First-principles data

Crystal; Symmetry; Case; Method; DOS within ~0.4 eV of EF [states/eV per atom]
La5GaSe4; I4/m; point defect Br(Se), 1 in 12; rev-vdW-DF2; 0.462
Mg2ScAu4Al; R-3m; point defect Sc(Mg) (q = 0), 32-atom cell; OFR2; 0.381
Y3Tl; R-3m; Hg substituting for Tl, under +0.75% of biaxial strain in the (111) plane, 1 in 9; HSE; 1.157
TiCuAl5; R3m; -; r²SCAN; 0.553